{"formula": "clean W(110)", "case": "reaction HfCp(NMe2)3 → Hf(C5H5)(NMe2)2* + NMe2* (HfCp(NMe2)3 = (cyclopentadienyl)tris(dimethylamido)hafnium) at a full inhibitor layer of aniline (bound by aniline → C6H6N* + ½ H2; 2.7 per nm²), lateral cell area: 1.48 nm²", "xc": "rev-vdW-DF2//r2SCAN+rVV10", "remark": "not checked against measurements; a structure isn't fully relaxed; from a constrained structure, not a true saddle", "transition-state level, with the zero of energy at the separated reactants [eV]": 3.07, "activation energy Ea referenced to the adsorbed state [eV]": 3.89, "ΔETS, inhibited minus uninhibited surface, each at its best site [eV]": 5.45}